Calculated properties

A surface Ga atom (bonded to 3 As, and to F of the adsorbate; 0.3 Å below the adsorbate-free surface's top heavy atom) beside the adsorbed product of the step WF6 → WF5* + F* on bare GaAs(110) (coverage 0.74 per nm²) was studied in r2SCAN on r2SCAN+rVV10 geometries (remark: the product may have lower forms; less sure, as electrons probably drifted into a level that the hole pulls down), where its final-state Bader charge of Ga, including the core-hole charge equals 1.09 e.
Within r2SCAN on r2SCAN+rVV10 geometries, 2H-MoTe2 (P63/mmc) substitutionally doped with oxygen to 5.4×10²⁰ cm⁻³ (2.08% of the tellurium sites) (bulk layered material, ordered neutral dopants, lattice constants fixed at pristine r2SCAN+rVV10 values, SOC neglected) (remark: not checked against measurements) is found to have an impurity scattering potential for electrons (rms matrix element times cell volume) at q = 0.59 Å⁻¹ and 0.02 eV from the conduction band edge of 34 eV Å³.
Within HSE06, the (v_O–F_O) defect complex in hexagonal La2O3 (space group P-3m1, no. 164) (lowest-energy structure taken separately for each charge) (remark: the supercell may bias an open shell's anisotropy; not checked against measurements) is found to have a sensitivity of the defect formation energy to biaxial tensile strain in the (001) plane, charge state -1, electron chemical potential at the VBM of -121 meV/%, a strain derivative of the defect formation energy for uniaxial stress along [100] (tensile strain positive), charge state -1, EF at the VBM, minimum over defect orientations of -32 meV/% and a max. dE_f/dε over orientations (uniaxial stress ∥ [100], tensile ε > 0, q = -1, EF = E_VBM) of 2 meV/%.
Within r2SCAN+rVV10, polar orthorhombic ZrO2 (space group Pca2₁) ((011) film, 0% biaxial strain, homogeneous switching via Pbcm with O crossing the cation planes) (remark: this method missed its lab check; real films switch at far lower fields) is found to have a forward intrinsic coercive field (maximum-slope estimate from the switching path) of 14.0 MV/cm and an intrinsic Ec from the steepest slope of the path (backward) of 13.9 MV/cm.